With r2SCAN+rVV10, we obtain for a superlattice of alternating (111) layers of perovskite BaTiO3 and BaZrO3 (2 and 2 cation planes in turn, stress-free, space group Cm, pseudocubic axes a ≤ b ≤ c) (remark: this method missed its lab check; functionals disagree on whether it's polar; the cell is polar, so this may be a frozen ferroelectric's response) a soft-mode frequency along a of 52 cm-1, a soft-mode frequency along b of 52 cm-1, a soft-mode frequency along c of 129 cm-1, a soft-mode share of the ionic permittivity along a of 0.78, a soft-mode share of the ionic permittivity along b of 0.78 and a soft-mode share of the ionic permittivity along c of 0.43.